Computed values

Calculations on orthorhombic NiSc4Ge3 (space group Pmm2) with r2SCAN yield an unscreened Drude plasma frequency ħω_p of 2.85 eV, a lowest of the three principal unscreened plasma energies of 1.80 eV, a lowest plasmon energy of 15.55 eV, a solar absorptivity of the opaque material of 48 %, a luminous transmittance T_lum for a 10 nm thin film of 33 % and a hyperbolic window width of 0.00 eV. With r2SCAN, we obtain for tetragonal CuPd2Hf3 (space group P4/mmm) an unscreened Drude plasma frequency ħω_p of 4.53 eV, a lowest of the three principal unscreened plasma energies of 3.75 eV, a lowest plasmon energy of 12.23 eV, a −ε′/ε″ (633 nm) of 0.89, a solar absorptivity of the opaque material of 35 % and a luminous transmittance T_lum for a 10 nm thin film of 43 %. With r2SCAN, we obtain for tetragonal Zn2Rh3Mo (space group P4/mmm) an unscreened Drude plasma frequency ħω_p of 6.00 eV, a lowest of the three principal unscreened plasma energies of 4.81 eV, a lowest plasmon energy of 12.71 eV, a −ε′/ε″ (633 nm) of 0.16, a solar absorptivity of the opaque material of 34 % and a luminous transmittance T_lum for a 10 nm thin film of 16 %. With r2SCAN, we obtain for orthorhombic Rh3Mg5 (space group Cmmm) an unscreened Drude plasma frequency ħω_p of 3.75 eV, a lowest of the three principal unscreened plasma energies of 2.95 eV, a lowest plasmon energy of 14.15 eV, a −ε′/ε″ (633 nm) of 0.52, a solar absorptivity of the opaque material of 36 % and a luminous transmittance T_lum for a 10 nm thin film of 31 %. With r2SCAN, we obtain for tetragonal Cr2CaP2 (space group I4/mmm) an unscreened Drude plasma frequency ħω_p of 3.36 eV, a lowest of the three principal unscreened plasma energies of 1.96 eV, a lowest plasmon energy of 18.08 eV, a solar absorptivity of the opaque material of 55 %, a luminous transmittance T_lum for a 10 nm thin film of 36 % and a hyperbolic window width of 0.00 eV. Calculations on cubic RuV6Ge (space group Pm-3) with r2SCAN yield an unscreened Drude plasma frequency ħω_p of 3.10 eV, a lowest plasmon energy of 21.98 eV, a −ε′/ε″ (633 nm) of 0.23, a solar absorptivity of the opaque material of 33 %, a luminous transmittance T_lum for a 10 nm thin film of 13 % and an average interband dielectric loss factor ε″ over the 800–2500 nm band of 68. With r2SCAN, we obtain for monoclinic NbTiZr (space group C2/m) an unscreened Drude plasma frequency ħω_p of 3.43 eV, a lowest of the three principal unscreened plasma energies of 2.75 eV, a lowest plasmon energy of 9.81 eV, a −ε′/ε″ (633 nm) of 0.20, a solar absorptivity of the opaque material of 35 % and a luminous transmittance T_lum for a 10 nm thin film of 20 %. Calculations on tetragonal Bi2InAu4Sb (space group I4/mmm) with r²SCAN+rVV10 yield an unscreened Drude plasma frequency ħω_p of 8.14 eV, a lowest of the three principal unscreened plasma energies of 7.92 eV, a lowest plasmon energy of 9.74 eV, a −ε′/ε″ (633 nm) of 1.6, a solar absorptivity of the opaque material of 15 % and a luminous transmittance T_lum for a 10 nm thin film of 17 %.